With r2SCAN, against HSE06's band edges, we obtain for a copper substitutional on magnesium (Cu_Mg) in Mg₃BeTe₄ [Pmn2₁, #31] a copper acceptor depth relative to the valence band edge of 1.23 eV and a trap depth of the deepest defect level, relative to the nearest band edge of 1.23 eV.